DFT results

With DFT-PBEsol, we obtain for a V_Fr (q = 0) center in tetragonal Fr2AsOF5 (I4mm, tetragonal) (pure-element reservoirs, 36-atom supercell) a formation energy of 4.95 eV.